Calculated properties

Within PBEsol+SOC, SbGa2Al3As6 (P3m1) is found to have a mean atomic volume of 24.3 Å³/atom.
HfCuZn4 (No. 191) was studied in DFT (PBEsol), where its enthalpy of formation equals -0.14 eV atom⁻¹.